Computed values

Task: estimate the PBEsol result for HfSi3O8 (space group C2/m).
Answer: effective mass of electrons 0.84 m_e